{"compound": "cerium-doped Hf0.5Zr0.5O2 in the polar Pca2_1 phase, Ce on 6.25% of cation sites", "system": "film orientation (001), biaxial strain 0%, alloy model: one Hf15Zr15Ce2O64 SQS, domain state: single, tensor axes: 1 = long axis, 3 = P direction from the fluorite reference", "method": "r²SCAN", "remark": "not checked against measurements", "elastic constant C11 [GPa]": 356, "elastic constant C22 [GPa]": 393, "elastic constant C33 [GPa]": 387, "elastic constant C23 [GPa]": 132, "elastic constant C13 [GPa]": 108, "elastic constant C12 [GPa]": 140}
{"compound": "rock-salt magnesia", "system": "Gd(Mg), charge state +1, free-carrier scattering neglected, defect concentration 1 × 10²⁰ cm⁻³", "method": "PBEsol (partly with r²SCAN force constants) + T-matrix and Boltzmann transport", "remark": "the same calculation in r2SCAN missed its lab check on dopants that give free carriers; the defect's scattering is probably a little low", "phonon thermal conductivity at 200 K [W m⁻¹ K⁻¹]": 48.3, "phonon thermal conductivity at 400 K [W m⁻¹ K⁻¹]": 28.2, "phonon thermal conductivity at 600 K [W m⁻¹ K⁻¹]": 19.3}
{"compound": "hexagonal rhenium diboride", "space_group": "No. 194", "system": "orientation-averaged, single crystal, diffuse surface scattering (p = 0)", "method": "r²SCAN with spin–orbit coupling + a Boltzmann size-effect model", "remark": "not checked against measurements; its bulk resistivity comes from a calculation that missed its lab check", "resistivity at 295 K for a film thickness of 5 nm [μΩ-cm]": 23.8, "resistivity at 295 K for a film thickness of 10 nm [μΩ-cm]": 17.0, "resistivity at 295 K for a film thickness of 20 nm [μΩ-cm]": 13.3, "resistivity at 295 K for a film thickness of 50 nm [μΩ-cm]": 11.0}
{"compound": "atomic Cl adsorbed on Si/Ti-terminated C54-TiSi2(131) (axes a < b < c)", "method": "rev-vdW-DF2", "remark": "this method missed its lab check", "surface binding energy of the adsorbate, Eb (negative if bound) [eV]": -4.29, "E_f (vs. HCl(g), H2(g)) [eV]": -2.01}
{"compound": "isolated neutral Na–I diatomic system", "system": "pair energy minus the sum of the isolated-atom energies, lowest state found", "method": "scalar-relativistic MP2", "remark": "not checked against measurements", "potential energy of interaction with the atoms 0.2 Å apart [eV]": 10340.3, "potential energy of interaction with the atoms 0.25 Å apart [eV]": 6376.6, "potential energy of interaction with the atoms 0.3 Å apart [eV]": 4239.1, "potential energy of interaction with the atoms 0.35 Å apart [eV]": 2960.7, "potential energy of interaction with the atoms 0.4 Å apart [eV]": 2105.9, "potential energy of interaction with the atoms 0.5 Å apart [eV]": 1125.0}
{"compound": "3C-carborundum", "space_group": "No. 216", "system": "W(i)", "method": "HSE06", "remark": "a lower state may be missing; this method missed its lab check on levels", "ZPL energy for electron capture by the +2 charge state [eV]": 1.17, "Franck–Condon shift for electron capture at charge +2 [eV]": 0.39, "mean phonon energy of the q → q − 1 electron-capture transition with q = +2 [meV]": 66, "HR factor S, lower limit (e⁻ capture, charge state +2)": 5.8, "classical activation energy for non-radiative electron capture by a centre of charge +2 [eV]": 0.40, "PL band maximum ħω_max for radiative capture of a CBM electron in charge state +2 [eV]": 0.79}
{"compound": "amorphous InGaZnO4 quenched at 3 K/ps", "system": "In atom (neighbours O at 2.04, 2.11, 2.13, 2.15 and 2.18 Å; nearest metal Zn at 2.91 Å; 3.06 Å from the defect) at interstitial H (charge 0; as H on metal; nearest metals Zn at 1.7 Å, Zn at 1.7 Å, Ga at 2.8 Å, In at 3.1 Å and In at 3.2 Å)", "method": "LAK on r²SCAN geometries", "remark": "a learned potential made the glass; the structure isn't a minimum in HSE06; this form is never the stable one in HSE06", "site-projected s spin magnetisation (PAW sphere) [electrons]": -0.002, "spin-up minus spin-down p occupancy of the atom's PAW sphere [electrons]": -0.003, "d-orbital spin population in the atom's PAW sphere [electrons]": 0.000}
{"compound": "gas-phase reaction Ru(CH2CHCHCH2)(PhEt) → Ru(PhEt) + CH2CHCHCH2", "system": "PhEt: ethylbenzene", "method": "a collision-limit estimate on CCSD(T)//PBE0-D3(BJ) with Lindemann falloff", "remark": "not checked against measurements; the products need a change of spin", "log10 of the upper-bound first-order rate constant (s⁻¹) at 300 °C under 100 Pa of N2": -13.3}
{"compound": "reaction Ti(N(CH3)2)3Cp(g) + 3 Al(C2H5)3(g) → Al3Ti(s) + 3 CH3NCH2(g) + 23/2 C2H4(g) + 7/2 H2(g)", "method": "r²SCAN+rVV10//rev-vdW-DF2", "remark": "this method missed its lab check, putting depositions too far uphill", "reaction energy (electronic) [eV]": 13.49, "thermodynamic driving force as ΔG of reaction at 200 °C, each gas at 1 bar [eV]": 2.81, "thermodynamic driving force as ΔG of reaction at 300 °C, each gas at 1 bar [eV]": 0.89, "thermodynamic driving force as ΔG of reaction at 400 °C, each gas at 1 bar [eV]": -1.02}
{"compound": "a free-standing (-201) film of 6 cation layers cut from β (C2/m) Ga2O3", "system": "indexed on a 12.2 × 3.0 × 5.8 Å cell, 2×1 cell, with 6 H2O taken up on each face per 45 Å² cell", "method": "LDA on r²SCAN+rVV10 geometries", "remark": "the same calculation in r2SCAN+rVV10 missed its lab check", "γ_surf (mean of both faces, relative to the crystal and free H2O at 0 K) [J/m^2]": -1.77, "[E(slab + n H2O) − E(bare slab) − n E(H2O)]/n [eV]": -1.326}
{"compound": "Ir(111), with a quarter layer of O in fcc hollows (2×2)", "system": "surface O atom (bonded to 3 Ir, and to Si of the adsorbate; 0.1 Å above the adsorbate-free surface's top heavy atom) beside intact adsorbed SiHCl3, coverage 0.98 per nm²", "method": "RPBE ΔSCF on r²SCAN+rVV10 geometries", "remark": "its lab check passed, but had no case like this; partly dissociated, with a bond stretched by over 18%; at best metastable, as a reacted form is lower", "BE(O 1s) relative to the Fermi edge with single-line experimental calibration [eV]": 530.66}
{"compound": "amorphous mixed oxide of indium, gallium and zinc in the atomic proportions 3:1:1", "system": "O atom (bonded to 3 In and 1 Zn; 2.90 Å from the defect) at an O vacancy (charge 0; the missing O was bonded to 2 In and 2 Zn; nearest metals In at 1.8 Å, Zn at 2.0 Å, Zn at 2.1 Å, In at 2.4 Å and Zn at 3.2 Å)", "method": "r²SCAN", "remark": "such values missed their lab check; a learned potential made the glass", "¹⁷O quadrupolar coupling constant C_Q [MHz]": 2.03, "EFG tensor asymmetry": 0.70}